{"compound": "YAG (Y3Al5O12)", "space_group": "Ia-3d", "system": "Mo on Al's site, on the 16a site with 6 O neighbours at a mean 1.92 Å", "method": "HSE", "remark": "this charge state isn't settled", "distance from the Mo atom to its nearest neighbour, O (charge 0) [Å]": 2.08, "displacement of the Mo atom from the lattice site (charge 0) [Å]": 0.00, "distance from the Mo atom to its nearest neighbour, O (charge -1) [Å]": 2.09, "displacement of the Mo atom from the lattice site (charge -1) [Å]": 0.15}